Compound & Space group & Case & Functional & Remark & E$_{surf}$ [J/m2] & observed \\
\hline
rhombohedral potassium lutetium sulfide (KLuS$_2$) & R-3m, #166 & (11-20) surface plane, 4.0 Å thick film & r2SCAN meta-GGA & - & 0.6 & - \\
bcc gold(111) & - & 3.7 Å thick film & EAM (force field) & doubtful & 1.0 & Au (Fm-3m): mean surface energy = 1.41 J/m² (at melting point, in vacuum, zero creep) \\
trigonal Al$_2$GaP$_3$(11-20) & P3m1, #156 & 5.8 Å thick film & optB88-vdW & doubtful: it includes the strain energy of another functional's geometry & 1.1 & - \\
delta′-niobium mononitride(10-10) & - & 7.5 Å thick film & WC & doubtful: it includes the strain energy of another functional's geometry & 2.4 & - \\